| crystal | symmetry | functional | volume [Å³/atom] |
|---|---|---|---|
| Mg₂PbSiBi₄ | I4̄ | PET-OMat-S (machine-learned potential) | 37.5 |